Within GW (G₀W₀@PBE), CsLiO in P63/mmc is found to have a theoretical min. direct gap of 3.368 eV.
Hf3ZrO8 in P1 (-1.5% biaxial strain in the (001) plane) was studied in DFT (PBE), where its theoretical min. direct gap equals 4.343 eV.